Cu4Al (P213), Pb substituting for Al, 25% Pb by LDA => electronic density of states near the Fermi level (within about 0.4 eV) 0.233 states/eV per atom
O5 Sc2 Sr3 Te1 (P4/mmm, No. 123), P-for-O substitution (PO) (4-fold site), 10% P by MGGAC => total spin moment per cell 1.006 μ_B, largest local spin magnetic moment μ_spin 0.331 μ_B
Ga1 O1 Zr3 (Cmcm, No. 63) by r2SCAN => unit-cell parameter a 3.481 angstrom, lattice parameter b 11.18 angstrom, unit cell dimension c 8.709 angstrom, density 7.042 g/cc, average nearest-neighbor distance 2.388 angstrom, mean interatomic distance between zirconium and its 2 nearest neighbouring atoms 2.302 angstrom
Bi1 Sb4 Sc5 (Immm, No. 71), neutral vacant Sc site (VSc) (site 1 of 3), 30-atom cell by LDA => electronic density of states near the Fermi level (within about 0.4 eV) 0.369 states/eV per atom
B4 Rh3 Sc1 (P63/m, No. 176), neutral vacant Rh site (VRh), 32-atom cell, from the pure elements by r2SCAN => formation enthalpy 3.5 eV
Hg1 Se1(100) surface (Pmn21, No. 31), 3.9 Å film by PBEsol => electron affinity 4.1 eV
Ca1 Ga3 Zn1(100) surface (I-4m2, No. 119), 8.3 Å film by PBEsol => specific surface energy 1.0 J/m^2
Ge1 Hf4 Sn1 (P4/mcc, No. 124) by PBEsol => electronic density of states near the Fermi level (within about 0.4 eV) 0.493 states/eV per atom
Cd1 Cs2 Ge1 S4 (I-4, No. 82) by MACE-MPA-0 (machine-learned potential) => bulk modulus B 23 GPa
Cu1 La1 Ni1 Y1 (Amm2, No. 38) by r2SCAN+rVV10 => electronic density of states near the Fermi level (within about 0.2 eV) 0.799 states/eV per atom
Ag4 Au7 Pd1 (P-1, No. 2), neutral Pd on the Ag site (PdAg) (next to 3 Ag, 8 Au and 1 Pd), 24-atom cell by WC => electronic density of states near the Fermi level (within about 0.4 eV) 0.297 states/eV per atom
mitrofanovite Pt3Te4(11-20) surface, 4.0 Å film by MS-B86bl (remark: doubtful: it includes the strain energy of another functional's geometry) => specific surface energy 0.7 J/m^2
La1 Mg8 Zn4 (I4/mmm, No. 139), neutral Zn on the La site (ZnLa), 52-atom cell, from the pure elements by PBEsol (remark: doubtful) => formation enthalpy 2.6 eV
Ga4 Ir3 Ru1 Y2 (P-4m2, No. 115), neutral Ir on the Ga site (IrGa) (site 1 of 3), 30-atom cell, from the pure elements by HSE06 (remark: doubtful: it includes the strain energy of another functional's geometry) => formation enthalpy 1.9 eV
MnFeAl12 (Amm2), neutral Al vacancy (next to 9 Al, 1 Fe and 1 Mn), 28-atom cell by r2SCAN => electronic density of states near the Fermi level (within about 0.4 eV) 0.347 states/eV per atom
Al3 La1 Pd2 (P6/mmm, No. 191) by r2SCAN => electronic density of states near the Fermi level (within about 0.4 eV) 0.454 states/eV per atom
Al2 In1 Y5 (Fmmm, No. 69), neutral Y on the In site (YIn), 32-atom cell by HSE12s => electronic density of states near the Fermi level (within about 0.4 eV) 0.904 states/eV per atom
Ag7In6 (R-3m), neutral Ag vacancy (6-fold site), 26-atom cell, Ag-rich by BEEF-vdW (remark: doubtful: it includes the strain energy of another functional's geometry) => formation enthalpy 0.2 eV
La5Ag2Sb (I4/mcm), Li substituting for Ag, 1 in 8 by PBEsol => substitution energy 0.8 eV
Ba1 S3 Te1 (Pnma, No. 62), Sr-for-Ba substitution (SrBa), 1 in 8 by r2SCAN+rVV10+SOC (remark: doubtful: it includes the strain energy of another functional's geometry) => substitution energy 0.5 eV
Bi2 O2 S1(100) surface (Pnnm, No. 58), 3.8 Å film by HSE06 => electron affinity 3.0 eV
Pb2 Se1 Te1 (C2/m, No. 12), Sb-for-Pb substitution (SbPb) (site 2 of 2), 1 in 18 by LDA => theoretical energy separation between the highest filled and lowest empty states 0.000 eV
Cd3 Hg1 S4 (Pm-3m, No. 221) by r2SCAN (remark: doubtful) => k (589 nm) 0.140
orthorhombic PtSi by r2SCAN+SOC => electronic density of states near the Fermi level (within about 0.4 eV) 0.235 states/eV per atom